Simulation summary

Formula, Case, Theory, Remark, Result
adsorbate-free Cu(111) surface, "ordered monolayer of the sulfonic acid C18H38O3S (R-SO3H → RSO3* + ½ H2, R = octadecyl), 5.21 molecules per nm², 2 per cell", BEEF-vdW on rev-vdW-DF2 geometries, this kind of calculation missed its lab check; such changes were mostly too negative, ΔWF upon coating -0.37 eV
bare α-Al2O3(0001) slab, "ordered monolayer of the carboxylic acid C19H38O2 (R-COOH → RCOO* + H*, R = octadecyl, H* on a surface anion), 2.56 molecules per nm², 1 per cell", optB88-vdW on rev-vdW-DF2 geometries, "this kind of calculation missed its lab check; such changes were mostly too negative; a surface atom has sunk, which raises the work function, and another form may be as low", "vacuum level shift ΔE_vac on coating, excluding band bending 0.80 eV"
(-111) face of bare monoclinic HfO2, "ordered monolayer of the thiol C18H38S (R-SH → RS* + H*, R = octadecyl, H* on a surface anion), 4.58 molecules per nm², 2 per cell", optB88-vdW on rev-vdW-DF2 geometries, "this kind of calculation missed its lab check; such changes were mostly too negative; protons moved, so the layer isn't quite the equation's product", "vacuum level shift ΔE_vac on coating, excluding band bending -0.66 eV"